DFT results

Crystal, System, Theory, Remark, Result
anatase TiO2 with 4 Si for Ti in 8 formula units, "one quasi-random cell, stress-free, space group P2221", r2SCAN+rVV10, not checked against measurements, O contribution to the valence band maximum 0.97; normalized projection of the CBM onto Ti atoms 0.98
"AlN(0001), with NH2 on three in four of the top Al atoms and NH3 on the rest", "butanethiol adsorbed, 1.00 nm² cell, gas at 10 Pa", transition-state theory on optB88-vdW//r2SCAN+rVV10, not checked against measurements; the polar slab has an unscreened field, "common logarithm of the fraction of sites occupied by the intact molecule at equilibrium at 250 °C, disregarding reactions -7.4"